cubic YPd4Au in F-43m, cubic by r2SCAN meta-GGA -> wavelength of the dip in reflectivity 500 nm, reflectivity at the bottom of the spectral dip 56 %
tetragonal RhAuSn4 in P4/mmm, tetragonal by r2SCAN meta-GGA (remark: metallic, and in good metals electrons carry most of the heat) -> K/G 3.85, speed of longitudinal sound waves 3.65 km s⁻¹, vt 1.60 km s⁻¹, vm 1.81 km s⁻¹, Debye temperature (ΘD) 189 K, κ_min 0.47 W/(m·K)